{"compound": "Cu2O(100) with 5.6×10¹⁴ cm⁻² bridging OH (copper native oxide model)", "system": "HfCl4 adsorbed on a full inhibitor layer of bis(dimethylamino)dimethylsilane (bound by SiMe2(NMe2)2 + H* → SiC4H12N* + C2H7N; 1.4 per nm²), less one molecule per cell,, 1.43 nm² cell", "method": "r2SCAN+rVV10", "closest Cl···H contact, Cl of the molecule to H of the surface [Å]": 2.30, "height of the precursor Hf atom above the topmost heavy atom of the undisturbed layer [Å]": -1.2}
{"compound": "non-crystalline Si3N4 with 4.3 surface NH2 and 4.3 surface NH per square nanometer", "system": "HfCl4 adsorbed on a full inhibitor layer of phenol (bound by phenol → C6H5O* + H*; 1.7 per nm²), less one molecule per cell,, 1.16 nm² cell", "method": "r2SCAN+rVV10", "remark": "one patch of a glass that a learned potential made; the slab has a lower form", "closest Cl···H contact, Cl of the molecule to H of the surface [Å]": 2.15, "closest Hf···N contact, Hf of the molecule to N of the surface [Å]": 2.32, "height of the precursor Hf atom above the topmost heavy atom of the undisturbed layer [Å]": -2.3, "net Bader charge of the adsorbed molecule [e]": -0.15}
{"compound": "amorphous MoO3 with 4.1 OH per nm² (a model of molybdenum's native oxide)", "system": "MoCl5 adsorbed on a full inhibitor layer of (dimethylamino)trimethylsilane (bound by SiMe3(NMe2) + H* → SiC3H9* + C2H7N; 2.7 per nm²), 1.46 nm² cell", "method": "r2SCAN+rVV10", "remark": "a surface atom is drawn up, over an unknown barrier; one patch of a glass that a learned potential made", "closest Cl···H contact, Cl of the molecule to H of the surface [Å]": 2.12, "closest Mo···O contact, Mo of the molecule to O of the surface [Å]": 1.81, "height of the precursor Mo atom above the topmost heavy atom of the undisturbed layer [Å]": 0.3, "net Bader charge of the adsorbed molecule [e]": -0.13}